MoNi₂Si₂ (space group P4/mbm), (100)-oriented surface, 16.8 Å film
functional: DFT-r2SCAN
calculated energy gap: 0.0 eV

Ag₂GaS₃ (space group Cc), (010)-oriented surface, 6.0 Å film
functional: DFT-HSE06
calculated energy gap: 0.0 eV

BaPb₃, (0001) slab, about 14 Å thick
functional: DFT-PBEsol
calculated energy gap: 0.0 eV

TiPdIn, (10-10) film, about 8 Å thick, with Mg for the outermost In
functional: DFT-HSE06
calculated energy gap: 0.0 eV

rock salt cupric oxide
functional: DFT-PBEsol
calculated energy gap: 0.0 eV

ordered In₀.₂₅Al₀.₆₂₅Ga₀.₁₂₅Se₀.₅S₀.₅ (space group Cm)
functional: r2SCAN+D4
calculated energy gap: 1.4 eV

Hf₃Mo₂Pd (space group Cmmm), (010)-oriented surface, 20.6 Å film
functional: HISS
calculated energy gap: 0.0 eV

KAuS₂ (space group P4/mbm)
functional: PBEsol+D3
calculated energy gap: 1.1 eV

Ag₅Cu (space group P4/mmm), (110)-oriented surface, 4.0 Å film
functional: HISS
calculated energy gap: 0.0 eV

AlBN₂ (space group Pc)
functional: DFT-HSE06
calculated energy gap: 3.9 eV

MgZrIrAl (space group F4̄3m), (110)-oriented surface, 9.0 Å film
functional: DFT-r2SCAN
calculated energy gap: 0.0 eV

FeNi₆ (space group R3̄), (101̄1)-oriented surface, 8.2 Å film
functional: r2SCAN+rVV10
calculated energy gap: 0.0 eV

ordered Mg₀.₅Hg₀.₅Se₀.₂₅Te₀.₇₅ (space group Cm)
functional: HISS
calculated energy gap: 0.7 eV

Rb₂Li₄Ac₂Bi₃Sb (space group Cm)
functional: DFT-r2SCAN
calculated energy gap: 1.0 eV

NiAu (space group P4/nmm), (001)-oriented surface, 20.8 Å film
functional: DFT (LDA)
calculated energy gap: 0.0 eV

1T-HfSe2 (space group P-3m1), sheet, 4 layers
functional: r2SCAN+D3(BJ)
calculated energy gap: 0.9 eV
experiment: bulk HfSe2 (P-3m1): band gap = 1.13 eV

ordered Zr₀.₂₅Ti₀.₇₅PtPd₂ (space group I4/mmm)
functional: r2SCAN+SOC
calculated energy gap: 0.0 eV

K₂HgTe₂ (space group C2/m)
functional: HISS
calculated energy gap: 2.7 eV

Ta₈V₃Mo (space group I4mm)
functional: HISS
calculated energy gap: 0.0 eV

Zr₄As₃N (space group Pm3̄m)
functional: DFT-PBEsol
calculated energy gap: 0.0 eV

TiIr₂RhAl₄ (space group R3̄m), (112̄0)-oriented surface, 8.5 Å film
functional: HISS
remark: not the ground state
calculated energy gap: 0.0 eV

Al₅Se₈ (space group F4̄3m), (001)-oriented surface, 10.4 Å film
functional: DFT-PBEsol
calculated energy gap: 0.0 eV

Np₂Ni₂In (space group P4/mbm), (100)-oriented surface, 7.0 Å film
functional: HSEsol
remark: not the ground state
calculated energy gap: 0.0 eV

CaPb₂Te₃ (space group Immm), (010)-oriented surface, 16.0 Å film
functional: HSE12
calculated energy gap: 1.8 eV